Crystal; System; Functional; Remark; Result
gas-phase dissociation SiMeF → SiMe + F; -; r²SCAN-D4//ωB97X-D3(BJ); not checked against measurements; bond cleavage energy at 0 K 6.21 eV
single gas-phase pair of neutral Y and Hg atoms; pair energy minus the sum of the isolated-atom energies, lowest state found; scalar-relativistic MP2; "not checked against measurements; less sure, as one determinant describes the pair poorly"; "interaction energy at a separation of 2.2 Å 2.757 eV; interaction energy at a separation of 2.6 Å 0.507 eV"
bare MgO(100); reaction Mg(hfac)* + Hhfac(g) → Mg(hfac)2* + H* (on O) at a top Mg atom (originally bonded to 5 O), 1.41 nm² cell; ωB97M-V//r²SCAN+rVV10; "not checked against measurements; a state may be metastable; crowded by its periodic images"; reaction energy of the ligand uptake step -1.34 eV
amorphous SiCN:H dielectric whose H atomic fraction is 39% (represented by Si36N22C28H54); reaction Si-N + H2S → Si-SH + H-N of one molecule with one Si-N bond, for scission of one 1.77 Å bond chosen for a low saddle-point energy, between the attacked Si (bonded to 2 N, 2 C) and the leaving N (bonded to 1 H, 2 Si, at 116° and 118° to the bond); rev-vdW-DF2 on r²SCAN+rVV10 geometries; "the same calculation in r2SCAN+rVV10 missed its lab check on reaction energies; the glass is a bond-switching model; the attacked bond doesn't fully break"; reaction energy relative to the gas-phase molecule and the pristine glass (negative = exothermic) -0.33 eV
(Al_Zr, V_O) defect pair at the 180° domain wall parallel to (100) in the polar orthorhombic Pca2₁ phase of ZrO2; with the tetragonal pattern reversed and the polar layers in register, charge +1, defect at (0, 0, 0) and (0.25, -0.25, -0.25) of the non-polar parent's cell, 3-fold O site, one defect per 51 Å² of wall; LDA on r²SCAN+rVV10 geometries; "not checked against measurements; the defect partly reverses its neighbours; the defect changes its form as the wall passes; uncorrected for its images' field, which can attract the wall"; magnitude of ΔE between the domains on either side of the wall 0.288 eV
H-terminated 4H-SiC(0001) (one H per surface Si atom); reaction Si-H* + Hf(NMe2)4 → Si-Hf(NMe2)3* + HNMe2 (Hf(NMe2)4 = tetrakis(dimethylamido)hafnium), supercell area of 0.98 nm²; r²SCAN+rVV10; "this method missed its lab check on barriers; from a constrained structure, not a true saddle; on the hexagonally stacked one of this polytype's two terraces"; "activation barrier relative to the adsorbed state 0.89 eV; ETS relative to the separated reactants 0.30 eV"
single gas-phase pair of neutral Ne and Ge atoms; spin treatment: unrestricted, state: lowest found; scalar-relativistic r²SCAN; -; "total spin squared ⟨S²⟩ at an interatomic distance of 1 Å 2.01; total spin squared ⟨S²⟩ at an interatomic distance of 1.1 Å 2.01; total spin squared ⟨S²⟩ at an interatomic distance of 1.2 Å 2.01; total spin squared ⟨S²⟩ at an interatomic distance of 1.3 Å 2.01; total spin squared ⟨S²⟩ at an interatomic distance of 1.4 Å 2.01; total spin squared ⟨S²⟩ at an interatomic distance of 1.5 Å 2.01"
amorphous Al2O3 (7.2 F nm⁻²); reaction Al(acac)2* + F* → Al vacancy + AlF(acac)2(g) at a top Al atom (originally bonded to 2 O and 2 F), cell area 1.11 nm²; ωB97M-V//r²SCAN+rVV10; "not checked against measurements; crowded by its periodic images; one patch of a glass that a learned potential made; the surface is metastable, as it has a lower form"; energy cost of releasing the etch product from the surface into the gas phase 3.01 eV